- bare cubic TaN(100), distorted, Hf atom (bonded to 4 I, and to N of the surface) of intact adsorbed HfI4, coverage 0.65 per nm²: PBEsol ΔSCF on r2SCAN+rVV10 geometries (remark: its lab check passed, but had no case like this; the thin slab distorts; the surface is metastable, as it has a lower form; the slab is probably too thin, so it may be 0.4 eV off; its calibration, in a metal, may not carry over; less sure for a transition metal in a compound) core-level Hf 4f7/2 binding energy (from the Fermi level, calibrated to one measured line) 15.26 eV
- V_O–2H complex near the interface of a-La2O3 on a-SiO2, in the amorphous SiO2, 1.6 Å away from interface 1: HISS (remark: one site in one model; a nearby site is lower; a lower state of another sort isn't counted; not checked against measurements) binding energy (positive if bound) relative to 2 free H atoms (charge +1 before and after) 4.60 eV
- ordered Hf0.5Zr0.5O2 (Cmmm), Be(Zr), μi = μi(pure element) for every species: rev-vdW-DF2 with HSE06 band edges (remark: not checked against measurements) formation energy with Fermi level in mid gap 5.23 eV, most stable charge with Fermi level in mid gap -2 e
- OH-covered a-SiO2 with 4.1 OH sites per nm², reaction O-H* + O-Al(NMe2)2* → (O)2Al(NMe2)* + HNMe2 (later ligand exchange; following O-H* + Al(NMe2)3 → O-Al(NMe2)2* + HNMe2; the grafted Al is bonded to one O and one OH of the surface), simulation cell of area 1.45 nm²: transition-state theory on HSE06-D3(BJ)//r2SCAN+rVV10 (remark: r2SCAN+rVV10 missed its lab check on barriers; may be largely strain; one patch of a glass that a learned potential made; the products lie above the transition state) log10 of the rate constant of crossing the barrier in s⁻¹ (from the start of the path, 100 °C) 10.7, log10 of the rate constant of crossing the barrier in s⁻¹ (from the start of the path, 200 °C) 11.2, log10 of the rate constant of crossing the barrier in s⁻¹ (from the start of the path, 300 °C) 11.5, log10 of the rate constant of crossing the barrier in s⁻¹ (from the start of the path, 400 °C) 11.8
- TiSi2(001) (Strukturbericht C54, clean surface), C atom (in C6MoO5; bonded to Mo, and to 2 Si and 2 Ti of the surface) of reacted Mo(CO)6 (split into C6MoO5 (on Si and Ti) and O (on Si and Ti)), coverage 0.64 × 10¹⁴ cm⁻²: r2SCAN ΔSCF on r2SCAN+rVV10 geometries (remark: its lab check passed, but had no case like this; the thin slab distorts; the surface is metastable, as it has a lower form; other products may be lower) core-level C 1s binding energy (from the Fermi level, calibrated to one measured line) 282.76 eV
- monoclinic zirconium(IV) oxide (P21/c), (Ge(Zr)–Ge(Zr)) defect complex, charge -1, spin 1/2, about C1 symmetry, nucleus: O with 1 Ge at 1.84 Å and 2 Zr at 2.07 to 2.15 Å, 1.84 Å from the atom with the most spin: PBEsol on HSE06 geometries (remark: this charge is never the stable one) isotropic ¹⁷O hyperfine coupling a -44.1 MHz, axial ¹⁷O hyperfine coupling b (A∥ = a + 2b) -13.2 MHz, quadrupole coupling eQVzz/h of ¹⁷O -3.53 MHz, net spin on the atom (in its Voronoi cell) 0.082 electrons
- bare (111)-oriented Rh, band of the antisymmetric C-H stretch of CH3 bonded to two Rh (one mode per cell) at the reacting site after the step AlMe3 → AlMe2* + Me*, simulation cell of 1.0 nm²: DFT-PBEsol (remark: the product may have lower forms) mean length of the stretching bonds 1.107 Å
- tetragonal TaP (tantalum monophosphide) (I41md), unsupported Ø 1.7 nm nanowire with [100] axial orientation, made, 48 atoms/cell, cell formula Ta24P24, 300 K, I ∥ wire axis, site-projected within atomic spheres: DFT (r2SCAN) (remark: magnetic here, unlike the bulk, perhaps spuriously) share of the ballistic conductance (on the undercoordinated atoms) 67.0 %
- single Co adatom on Ta(110) with Zn in a quarter of its top layer: RPBE (remark: the same calculation in r2SCAN+rVV10 missed its lab check on metal adatoms; functionals disagree on its spin; the added element's arrangement is assumed) adsorption energy from the free atom (negative if bound) -4.169 eV
- Ge(100)-(2×1), with one Cl on each dimer atom, after adsorbing 0.8 O per nm², removal of one surface atom as GeO(g), 1.28 nm² cell: rev-vdW-DF2//r2SCAN+rVV10 (remark: not checked against measurements; a rebuilt layer, which a real surface needn't reach; an upper bound) removal energy (at the easiest site found, with any ligands taken from the surface) 2.79 eV
- amorphous Ga-Zn oxide (Ga:Zn = 2:1), Ga atom (bonded to 4 O; 2.94 Å from the defect) at interstitial H (charge -1; as a hydroxyl; nearest metals Zn at 2.3 Å, Ga at 2.4 Å, Zn at 2.9 Å, Ga at 2.9 Å and Ga at 3.1 Å): DFT (r2SCAN) (remark: not checked against measurements; a learned potential made the glass; metals trap two of the electrons; includes a lasting rearrangement of the glass; without the cell's charged background, about 0.2 eV higher per unit of positive charge; with the core hole its sign may differ) initial-state Ga 1s binding-energy shift (relative to its element's mean in the defect-free film) 0.12 eV, initial-state Ga 1s binding-energy shift (relative to the same atom without the defect) -0.07 eV
- 4H-carborundum, defect pair of a vanadium substitutional on Si and antisite C on the Si sublattice, 4H polytype, charge +1, Cs symmetry, local vibrational mode: the 3rd highest of 6 found about its light atoms, in a phonon gap: DFT (r2SCAN) (remark: the defect has a further local mode, which wasn't calculated) share of the mode's kinetic energy (on a nearby C, the lower in share of 2 such) 0.03
- gaseous VH(OEt)3, name: triethoxohydridovanadium: binary-encounter-Bethe (BEB) theory on G0W0 levels//ωB97X-D3(BJ) (remark: not checked against measurements) peak total electron-impact ionization cross section 27.4 Å², electron energy at the peak of the ionization cross section 80 eV
- In-Ga-Zn oxide (amorphous, 3:1:2 metal atomic ratio), Ga atom (bonded to 4 O; 3.24 Å from the defect) at interstitial H (charge +1; as a hydroxyl; nearest metals Zn at 2.3 Å, Zn at 2.5 Å, Zn at 2.8 Å, Ga at 3.1 Å and Zn at 3.1 Å): LAK on r2SCAN geometries (remark: such values missed their lab check; a learned potential made the glass) quadrupole coupling C_Q of ⁷¹Ga 22.3 MHz
- hexagonal La2O3 (P-3m1), Zr on La's site next to a vacancy of O, charge +2, spin 1/2, on the O site with 4 La at a mean 2.39 Å, about C3v symmetry, nucleus: La with 6 O at 2.36 to 2.65 Å, with the most spin, mean of 3 alike: DD-PBE0 on HSE06 geometries net spin on the atom (in its Voronoi cell) 0.198 electrons
- zb-ZnS(110) with 1 ML H2S (one per top Zn), a third of the H2S dissociated to SH + H, etch step *Zn + *SH + HF(g) + H2O(g) → *Zn-F + H2O(g) + H2S(g) (HF turning SH into H2S, with H2O as the proton's relay), cell area 1.22 nm²: r2SCAN+rVV10 (remark: not checked against measurements; a lower path may exist; the reference surface relaxed to a lower form) activation barrier (from the adsorbed state) 1.10 eV, transition-state energy (relative to the separated reactants) -0.10 eV
- amorphous In-Zn-O with In:Zn = 5:1, 10 non-hydroxyl O atoms (those within 4 Å of the defect) at interstitial H (charge -1; as a hydroxyl; nearest metals In at 2.7 Å, In at 2.7 Å, In at 2.9 Å, In at 3.3 Å and In at 3.3 Å): DFT (r2SCAN) (remark: not checked against measurements; a learned potential made the glass; metals trap two of the electrons, and in HSE06 such forms are almost never as stable as charge +1; includes a lasting rearrangement of the glass; without the cell's charged background, about 0.2 eV higher per unit of positive charge) mean initial-state O 1s binding-energy shift (relative to the same atoms without the defect) 0.00 eV
- amorphous In-Ga-O with In:Ga = 1:5, In atom (bonded to 5 O; 3.66 Å from the defect) at an O vacancy (charge +2; the missing O was bonded to 1 In and 2 Ga; nearest metals Ga at 1.9 Å, In at 2.2 Å, Ga at 2.3 Å, Ga at 3.2 Å and Ga at 3.3 Å): DFT (r2SCAN) (remark: such values missed their lab check, which had only other elements; a learned potential made the glass) quadrupole coupling C_Q of ¹¹⁵In 212 MHz, field-gradient asymmetry η 0.17
- In-Ga-Zn oxide (amorphous, 3:2:1 metal atomic ratio), Zn atom (bonded to 4 O; 2.53 Å from the defect) at interstitial H (charge +1; as a hydroxyl; nearest metals Ga at 2.3 Å, Zn at 2.5 Å, Ga at 2.7 Å, In at 2.7 Å and Ga at 3.0 Å): DFT (r2SCAN) (remark: such values missed their lab check; a learned potential made the glass) quadrupole coupling C_Q of ⁶⁷Zn 25.4 MHz, field-gradient asymmetry η 0.68
- a-HfAl2O5, reaction Hf-O + NH3 → Hf-NH2 + H-O of one molecule with one Hf-O bond, at one representative 2.12 Å Hf–O bond, attacked Hf coordinated by 6 O, leaving O by 2 Al and 1 Hf at 117° and 132° to that bond: r2SCAN on r2SCAN+rVV10 geometries (remark: barely checked against measurements; a learned potential made the glass; other bonds change too; probably about 0.2 eV too low, to judge by coupled cluster on molecules; the search is unsure in glasses with a metal; the attacked bond doesn't fully break) transition-state energy (relative to the free gas and the empty glass) 2.74 eV
- β-phase ZrF4(100), reaction Zr* + DME(g) → Zr(DME)* (DME = 1,2-dimethoxyethane) at a top Zr atom (originally bonded to 6 F), cell area 1.54 nm²: rev-vdW-DF2//r2SCAN+rVV10 (remark: not checked against measurements) reaction energy of the ligand's uptake -1.44 eV
- NH3(a) → NH2(a) + H(a) on the Mo(321) surface with a preadsorbed chlorine density of 7.2 atoms/nm², A = 1.11 nm²: harmonic transition-state theory on rev-vdW-DF2 (remark: this method missed its lab check on clean surfaces' barriers) log10 of the forward rate constant in s⁻¹ (200 °C) 3.7, log10 of the forward rate constant in s⁻¹ (300 °C) 5.2, log10 of the forward rate constant in s⁻¹ (400 °C) 6.3, log10 of the backward rate constant in s⁻¹ (300 °C, per site at unit coverages) -1.4
- Ga3AlP4 (P-43m), Hf on Al's site, an ordered alloy: hybrid DFT (HSE06) (remark: this method missed its lab check) highest stable charge 1 e
- aqueous cleavage of the Si-O bond of Si(NH2)2(OH)-OSiH3 (a cluster model of silicon oxynitride) by HO2⁻ (keeping its O-O bond), explicit solvation by 3 further H2O, 1 mol dm⁻³ etchant, by an associative mechanism: ωB97M-V/SMD//B3LYP-D4 (remark: this method missed its lab check; the change with temperature is unreliable; probably overstates the barrier, as another protonated group would leave first) Gibbs energy barrier at 80 °C (largest rise from the reactants or any minimum reached first, even off the path) 60.2 kJ/mol, log10 of the Eyring rate per bond in s⁻¹ (80 °C, 1 mol/L of etchant) 4.0